DFT results

HfO2(001) (monoclinic, hydroxylated, bridging OH at 7.6 nm⁻²), surface Hf atom (bonded to 6 O, and to N of the adsorbate; 1.0 Å below the adsorbate-free surface's top heavy atom) beside the adsorbed product of the step O-H* + Sn(NMe2)4 → O-Sn(NMe2)3* + HNMe2, coverage 0.95 per nm² by PBEsol ΔSCF on r²SCAN+rVV10 geometries (remark: its lab check passed, but had no case like this; its calibration, in a metal, may not carry over; the product may have lower forms; less sure for a transition metal in a compound) → Hf 4f7/2 binding energy (referenced to the vacuum level of the adsorbate-free surface, calibrated to one measured line) 20.94 eV